r2SCAN meta-GGA gives intermetallic Mg₃CrRu₂ in I4̄m2 a G-modulus of 43 GPa and a Young's modulus E of 109 GPa.
r²SCAN+rVV10 predicts that Tl2BeSnTe4 in I-42m has a G-modulus of 15 GPa and a Young's modulus E of 39 GPa.